Compound & Space group & Case & Method & Remark & Result \\
\hline
Ge$_{4}$C(11-20) & R-3m, No. 166 & 3.7 Å thick layer & vdW-DF2 & - & density of states within about 0.2 eV of the Fermi level 0.537 states/eV per atom \\
Rh$_{8}$Cu(110) & I4/mmm, No. 139 & 5.6 Å thick layer & r²SCAN & - & density of states within about 0.2 eV of the Fermi level 1.270 states/eV per atom \\
TaCo$_{3}$ & I4/mmm, No. 139 & - & PBEsol & - & density of states within about 0.2 eV of the Fermi level 1.093 states/eV per atom; mean Fermi velocity 2.435 10⁵ m/s; spin polarisation near the Fermi level -31.57 %; largest spin moment on one atom 0.898 μB \\
YWO$_{4}$(010) & Cmmm, No. 65 & 10.3 Å thick layer & HSE06 & - & density of states within about 0.2 eV of the Fermi level 0.233 states/eV per atom \\
MgZn$_{6}$Ga$_{2}$(010) & Immm, No. 71 & 3.7 Å thick layer & r²SCAN & - & density of states within about 0.2 eV of the Fermi level 0.424 states/eV per atom \\
Sc5GeS4 & I4/m & (100) surface, 8.2 Å film & PBEsol & - & density of states within about 0.2 eV of the Fermi level 0.436 states/eV per atom \\
Sc4ZrRu5 & P4/mmm & - & AM05 & - & density of states within about 0.2 eV of the Fermi level 0.841 states/eV per atom \\
Y$_{2}$PtSi(001) & P2$_{1}$/m, No. 11 & 7.3 Å thick layer & HSEsol+SOC & doubtful & density of states within about 0.2 eV of the Fermi level 0.201 states/eV per atom \\
Y$_{2}$AuSi$_{2}$ & P4/mbm, No. 127 & - & BLYP & - & density of states within about 0.2 eV of the Fermi level 0.559 states/eV per atom \\
FrVTe$_{2}$(100) & C2/c, No. 15 & 11.3 Å thick layer & r²SCAN & - & density of states within about 0.2 eV of the Fermi level 0.469 states/eV per atom; spin polarisation near the Fermi level 100 %; largest spin moment on one atom 2.293 μB \\
Ti$_{5}$In$_{4}$Al(110) & P4/mmm, No. 123 & 8.3 Å thick layer & HSE06 & - & density of states within about 0.2 eV of the Fermi level 0.742 states/eV per atom \\
NpOI & P4/nmm, No. 129 & nanosheet, 3 monolayers & r2SCAN+D3(BJ) & doubtful & density of states within about 0.2 eV of the Fermi level 1.027 states/eV per atom; spin polarisation near the Fermi level 100 % \\